[r²SCAN+rVV10] zinc-blende MgTe: shear modulus = 13.1 GPa, elastic modulus = 35.3 GPa
[DFT-r2SCAN] CaCoIn5 [P4/mmm, no. 123]: shear modulus = 35 GPa, elastic modulus = 86 GPa
[r²SCAN+rVV10] Li2CaSiSe4 [I-42m, no. 121]: shear modulus = 20 GPa, elastic modulus = 52 GPa
[DFT-r2SCAN] TaCu3 [P4/mmm]: shear modulus = 48 GPa, elastic modulus = 133 GPa
[r²SCAN+rVV10] KLiS [P4/nmm, no. 129]: shear modulus = 19 GPa, elastic modulus = 49 GPa
[DFT-r2SCAN] Y3Ni3Ga8 [Cm, no. 8]: shear modulus = 51 GPa, elastic modulus = 131 GPa
[DFT-r2SCAN] Ag2CdSnSe2S2 [C2, no. 5]: shear modulus = 14 GPa, elastic modulus = 38 GPa
[DFT-r2SCAN] chalcopyrite CdSnSb2: shear modulus = 20.3 GPa, elastic modulus = 52 GPa
[DFT-r2SCAN] Ba10GdY4Cu15O35 [Pmmm, no. 47]: shear modulus = 65 GPa, elastic modulus = 167 GPa
[DFT-r2SCAN] Ag3AsO4 [P-3m1, no. 164]: shear modulus = 17 GPa, elastic modulus = 48 GPa
[r²SCAN+rVV10] LaSiTe3 [P21/c]: shear modulus = 19 GPa, elastic modulus = 49 GPa
[DFT-PBEsol] Mn2PdB [Cmcm]: shear modulus = 87 GPa, elastic modulus = 229 GPa